Calculations on a slab model of the orthorhombic Pca21 ZrO$_2$ (011) surface (free-standing, 8 cation layers) (polar c axis, in-plane lattice parameters relaxed, as-cut surface areas, clean surfaces, faces labeled by the as-cut polarization) with r2SCAN+rVV10 (remark: not checked against measurements; the film left that phase as it relaxed, and what it became depends on the search; the k-mesh can miss a band edge) yield an ionization energy at the positive polar face of 6.86 eV, an ionisation energy at the polarisation's negative face of 6.85 eV, an electron affinity E$_{vac}$ − E$_C$ on the side with positive bound polarization charge of 2.46 eV, an electron affinity χ of the negatively poled surface of 2.46 eV and a computed energy band gap (counting any surface states) of 4.40 eV.
Calculations on a free-standing (-101) film of 8 cation layers cut from monoclinic (P21/c) Hf0.5Zr0.5O2 (Hf and Zr in alternate planes, with 1 × (O added as a peroxide) on each face per 35 Å² cell) with one-shot HSE06 on r2SCAN+rVV10 orbitals and geometries (remark: not checked against measurements; the k-mesh can miss a band edge) yield an IP (surface with the higher vacuum level) of 8.15 eV, an IP (surface with the lower vacuum level) of 6.99 eV, an EA (higher-vacuum-level surface) of 3.39 eV, an electron affinity E$_{ea}$ of the termination with the lower vacuum energy of 2.23 eV and a computed energy band gap (counting any surface states) of 4.76 eV.
Calculations on a slab model of the monoclinic HfO$_2$ (111) surface (P21/c, free-standing, 5 cation layers) (1×2 lateral cell, bare surfaces) with one-shot HSE06 on r2SCAN+rVV10 orbitals and geometries (remark: this method missed its lab check; the k-mesh can miss a band edge) yield an IE from the bulk valence band edge (two-face mean) of 8.10 eV.